DFT results

Tetrakis(dimethylamido)hafnium adsorbed on a full inhibitor layer of acetylacetone (enol) (bound by Hacac + OH* → C5H7O2* + H2O; 3.1 per nm²) on amorphous Ta2O5 with 4.7 OH per nm² (1.27 nm² cell) was studied in HSE06-D3(BJ)//r²SCAN+rVV10 (remark: not checked against measurements; one patch of a glass that a learned potential made; the slab has a lower form), where its adsorption energy of the intact molecule, negative when bound equals -0.89 eV.
Tricarbonyl(trimethylenemethane)ruthenium adsorbed on H/O/TiN(111) with a full O layer on the next-layer N sites and an H:O ratio of 1:3, H sitting on O (0.93 nm² cell) was studied in RPBE//r²SCAN+rVV10 (remark: not checked against measurements), where its adsorption energy of the intact molecule, negative when bound equals 0.24 eV.
Tetrakis(tert-butoxo)hafnium adsorbed on a full inhibitor layer of acetic acid (bound by AcOH → C2H3O2* + ½ H2; 7.4 per nm²), less one molecule per cell, on pristine W(110) (1.48 nm² cell) was studied in optB88-vdW//r²SCAN+rVV10 (remark: not checked against measurements), where its adsorption energy of the intact molecule, negative when bound equals -0.89 eV.
Within ωB97M-V//r²SCAN+rVV10, pentakis(dimethylamido)tantalum adsorbed on a full inhibitor layer of bis(dimethylamino)dimethylsilane (bound by SiMe2(NMe2)2 + H* → SiC4H12N* + C2H7N; 2.1 per nm²) on non-crystalline SiO$_{2}$ with 4.1 surface OH groups per square nanometer (1.45 nm² cell) (remark: not checked against measurements; one patch of a glass that a learned potential made; the slab has a lower form) is found to have an adsorption energy of the intact molecule, negative when bound of -0.91 eV.